Task: estimate the HSE06 ΔSCF on r2SCAN+rVV10 geometries result for a surface Hf atom (bonded to 5 F and 3 O; 1.8 Å below the surface's top heavy atom; one of 3 alike) of fluorinated monoclinic HfO2(-111), with 18.3 F per nm² (remark: its lab check passed, but had no case like this; the surface is metastable, as it has a lower form; less sure for a transition metal in a compound).
Answer: Hf 4f7/2 binding energy shift relative to the substrate peak 0.81 eV

Q: What does scalar-relativistic r2SCAN give for the Mn + Ru system (two neutral atoms in free space) (most stable electronic state found, E = 0 for the dissociated atoms) (remark: not checked against measurements)?
A: The pair interaction energy at an interatomic distance of 2 Å is -1.638 eV.

Q: What does r2SCAN-D4/SMD//B3LYP-D4 give for the aqueous oxidation of the Ge-Ge bond of GeH2(GeH3)-GeH3 (a cluster model of germanium) by H2O2 with HF (3 more explicit waters, c(etchant) = 1 mol/L, etchant preassembled, oxidation in one step) (remark: this method missed its lab check)?
A: The relative Gibbs energy of the pre-reactive complex (25 °C, separated reactants as zero) is 21.7 kJ/mol, the Gibbs energy of the transition state relative to the separated reactants (2 Ge-O bonds form, Ge-Ge breaks, O-O breaks and H transfer, 25 °C) is 107.5 kJ/mol and the Gibbs free energy of the product complex relative to the separated reactants at 25 °C is -331.6 kJ/mol.

Q: What does PBE0-D3(BJ) give for the gas-phase reaction PdBr2 → PdBr + Br (remark: not checked against measurements; a ground state's spin is unsure)?
A: The reaction enthalpy for bond cleavage at 298 K is 182.3 kJ/mol and the ΔrS(298 K, 1 bar) is 116 J/(mol K).

Task: estimate the harmonic transition-state theory on RPBE//rev-vdW-DF2 result for CH3CH2CH3* → CH3CH2CH2* + H* on Rh(211).
Answer: log10(k_rev/s⁻¹) at 300 °C, per site at unit coverages 7.4 and log10 of the reactive uptake coefficient per gas-surface collision at T = 300 °C -9.2

Task: estimate the DD-r2SCAN result for a N_O center in rhombohedral perovskite LaAlO3 (global-minimum configuration found for each charge state) (remark: rough, as the host's stress is far from linear; not checked against measurements).
Answer: pressure coefficient of the (0/-1) charge transition level with respect to the valence band edge 3 meV/GPa and ∂(E_CBM − ε(0/-1))/∂P -11 meV/GPa

Task: estimate the optB88-vdW//rev-vdW-DF2 result for surface decomposition of PH2* to PH* + H* on the Si termination of CoSi2(111) (remark: the same calculation in rev-vdW-DF2 missed its lab check; the barrier may be too low, as DFT didn't follow the whole path).
Answer: reaction barrier measured from the adsorbed reactant 0.50 eV

Task: estimate the ωB97X-D3(BJ) result for an intermediate of the gas-phase ligand exchange Cu(dmap)2 + BH3 → CuH(dmap) + BH2OCH(CH2N(CH3)2)(CH3) (doublet, with both the old and the new bonds; dmap: 1-dimethylamino-2-propoxide).
Answer: d(Cu–N) for the bond broken by the reaction 2.11 Å, Cu-N Mayer bond order (bond broken by the reaction) 0.52, d(B–H) for the bond broken by the reaction 1.34 Å, B-H Mayer bond order (bond broken by the reaction) 0.59, Cu-H bond distance (bond that forms during the reaction) 1.70 Å and Mayer bond order for the copper–hydrogen bond established in the course of the reaction 0.42

Task: estimate the DD-r2SCAN result for Li on In's site in bixbyite In2O3 (space group Ia-3) (on the In site with 6 O neighbours at a mean 2.19 Å, net spin 1 μB at charge -1 and 0 μB at charge -2) (remark: one charge is never the lowest (negative U); the host also self-traps holes; such values missed their lab check).
Answer: FWHM at 0 K of the luminescence from hole capture by a centre of charge -2 0.42 eV

Q: What does r2SCAN+rVV10 give for a C atom (in a molecule with no bond to the surface; bonded to H and 2 C; one of 5 alike) of intact adsorbed benzaldehyde on α-cristobalite SiO2(101) with 4.9 single silanols per nm² (coverage 0.61 per nm²)?
A: The length of the C–H bond is 1.08 Å, the shortest C–C bond length is 1.38 Å, the largest bonded C–C distance is 1.40 Å and the height h above the top non-H atom of the adsorbate-free slab is 1.6 Å.

Q: What does PBEsol ΔSCF on r2SCAN geometries give for interstitial C in diamond cubic Si (space group Fd-3m) (charge 0, atom: Si with 4 Si at 2.33 to 2.36 Å, 3.3 Å from the defect) (remark: such values missed their lab check; one k-point can split like atoms by about 0.3 eV; the frozen core may make Si's shifts 10 to 20% too large)?
A: The change in silicon 2p binding energy from its perfect-crystal value is -0.21 eV.

Task: estimate the ωB97X-D3(BJ) result for the reactant complex (RC) for the ligand-exchange reaction MoI4 + Si2H6 → MoHI3 + SiH3SiH2I in the gas phase (triplet spin state).
Answer: S_rel (298 K, 1 bar, separated reactants as zero) -125.1 J/(mol K), net charge of the first reactant fragment from Hirshfeld population analysis 0.10 e and net spin population (α − β) on the first reactant moiety 1.99

Q: What does DD-r2SCAN give for an As_O center in wurtzite ZnO (space group P63mc) (global-minimum configuration found for each charge state) (remark: not checked against measurements)?
A: The lowest principal elastic dipole moment at charge 0 (positive sign: defect expands the lattice) is 13.2 eV, the second-largest principal component of the elastic dipole tensor for charge state 0 (positive if the defect expands the lattice) is 16.8 eV and the P_1 in the 0 charge state (elastic dipole principal values ordered P_1 ≥ P_2 ≥ P_3, positive for dilatation of the crystal) is 17.6 eV.

Q: What does ωB97M-V without VV10//ωB97X-D3(BJ) give for gaseous SnMe2(NH2) (name: amidodimethyltin)?
A: The electric dipole moment is 0.64 D.

Q: What does HISS give for Au on Ge's site in diamond-cubic Ge (space group Fd-3m) (net spin 0 μB at charge -1 and 1 μB at charge -2) (remark: the spin is unsure; such values missed their lab check)?
A: The classical (Franck-Condon) emission energy for radiative electron capture at charge -1 is 0.21 eV, the vertical photoionisation energy for electron release from charge state -2 is 0.41 eV, the classical (Franck-Condon) emission energy for radiative hole capture at charge -2 is 0.65 eV and the E_abs for hole photoemission to the valence band from q = -1 (vertical) is 0.86 eV.

Q: What does ωB97X-D3(BJ) give for the gas-phase ligand exchange Ti(CH3)2Cp2 + AlH3 → TiH(CH3)Cp2 + AlH2(CH3)?
A: The internuclear separation of the reacting Ti–C bond in the first reactant is 2.14 Å, the Mayer's bond order for the reacting titanium-carbon bond in the first-listed reactant is 1.11, the atomic charge of Ti in the first reactant from Hirshfeld population analysis is 0.34 e, the reacting Al-H bond distance in reactant 2 is 1.59 Å, the second-reactant Mayer bond order for the Al–H bond that undergoes reaction is 0.95 and the Hirshfeld charge of the aluminum atom in the second reactant is 0.49 e.